MACE-MPA-0 (machine-learned potential) gives As2CaO6Pd (R3) a bulk modulus of 64 GPa. HSE06 gives YAg2Si2 (I4/mmm) a bulk modulus of 102 GPa. PBEsol predicts that ordered Ga0.5Al0.5As0.25Sb0.75 (P3m1) has a bulk modulus of 55 GPa. PET-MAD-S 1.6 (machine-learned potential) gives ordered Sn0.5Ge2.5C (R3m) a bulk modulus of 80 GPa. r²SCAN predicts that BrCl3ORbV (P1) has a bulk modulus of 10 GPa. r²SCAN predicts that Ti2CoGe (F-43m) has a bulk modulus of 154 GPa. PBEsol gives MgZn5S2Te4 (Cm) a bulk modulus of 54 GPa. PET-OMat-S (machine-learned potential) predicts that TaVSi2As2 (P4mm) has a bulk modulus of 152 GPa.